DFT results

When a Ti atom (bonded to 4 Cl, and to O of the surface) of intact adsorbed TiCl4 on bare monoclinic ZrO2(-111) (coverage 0.75 per nm²) is calculated with r2SCAN on r2SCAN+rVV10 geometries, the Bader effective charge of titanium in the ground state is 2.10 e.

We ran ωB97M-V/SMD//B3LYP-D4 on the oxidation of the Si-Si bond in the silicon cluster model Si(OH)₃-SiH₂SiH₃ by H₂O₂ in aqueous solution (3 further explicit waters, etchant at 1 mol/L, multistep oxidation) (remark: this method missed its lab check) and found that its electronic energy of the entrance-channel complex relative to the separated-reactant asymptote is -42.1 kJ/mol, its relative electronic energy of TS1 (Si–O formation and H transfer, separated reactants set to zero) is 11.1 kJ/mol, its adduct-intermediate electronic energy measured from the reactants at infinite separation is 3.8 kJ/mol, its relative electronic energy of TS2 (Si-O forming, Si-Si breaking, O-O breaking, H transfer) vs. separated reactants is 43.0 kJ/mol and its electronic energy ΔE of the product complex referenced to the free reactants is -590.3 kJ/mol.